CaLaAgAl (space group F-43m) was studied in r²SCAN, where its N(EF) equals 0.71 per eV per atom.
Na2Pa2O5Cl2 (space group I4/mmm) was studied in r²SCAN, where its mh* (ab plane) equals 0.65 m_0.
Within r²SCAN, PdAs (space group P63/mmc) is found to have a spectral reflectance R(λ) at 450 nm of 57 %, a spectral reflectance R(λ) at 550 nm of 66 %, a spectral reflectance R(λ) at 633 nm of 73 % and a spectral reflectance R(λ) at 650 nm of 75 %.
BaNiIr2 (space group R3m) was studied in r²SCAN, where its abs(m_spin) on Ni (SOC) equals 0.50 μ_B and its abs(m_spin) on Ir (SOC) equals 0.48 μ_B.
Th2U2N7 (space group Fd-3m) was studied in r²SCAN, where its PDOS(EF) of thorium 6d orbitals per eV per atom of Th equals 0.050, its PDOS(EF) of thorium 5f orbitals per eV per atom of Th equals 0.26, its PDOS(EF) of uranium 6d orbitals per eV per atom of U equals 0.014, its PDOS(EF) of uranium 5f orbitals per eV per atom of U equals 0.46 and its PDOS(EF) of nitrogen 2p orbitals per eV per atom of N equals 0.62.
MnGa2MoO8 (space group Cmmm) was studied in r2SCAN+U, where its convex hull distance ΔE_hull equals 58 meV atom⁻¹ and its density ρ equals 5.69 g/cm³.
Within r²SCAN, Hf4Fe7Si6 (space group Im-3m) is found to have an elastic shear modulus of 101 GPa, an elastic modulus (E) of 254 GPa, a Poisson coefficient of 0.25, a density ρ of 9.18 g/cm³, a K of 169 GPa and an AU of 0.13.
Within r2SCAN+rVV10, SrPb2SnBr8 (space group P2/m) is found to have a bromine 4p occupation number per atom of 5.5 and a centre of gravity of the occupied Br 4p states with respect to the top of the valence band of -2.32 eV.
Within r2SCAN+rVV10, LiAgUTe3 (space group Cmcm) is found to have an effective mass of electrons along the crystallographic c axis of 1.5 m_0, an electron effective mass me* along the a direction of 1.7 m_0 and an electron effective mass along [010] of 7.4 m_0.
Y5Ru2Rh (space group I4/mcm) was studied in r²SCAN, where its volume-specific absorption cross-section σ_abs/V of a small sphere in H₂O (400–700 nm) equals 13 μm²/μm³ and its volume-specific absorption cross-section σ_abs/V of a small sphere in H₂O (700–1350 nm) equals 4.8 μm²/μm³.
CaPdAu6 (space group P4/mmm) was studied in r²SCAN, where its palladium 4d occupation number per atom equals 9.5, its centroid of the occupied Pd 4d PDOS (EF = 0) equals -1.99 eV, its gold 5d occupation number per atom equals 9.8 and its centroid of the occupied Au 5d PDOS (EF = 0) equals -4.39 eV.
Na3HfV2Se6 (space group C2/m) was studied in HSE06, where its calculated lowest direct bandgap equals 1.29 eV and its bandgap calculated with spin–orbit coupling (SOC) equals 1.23 eV.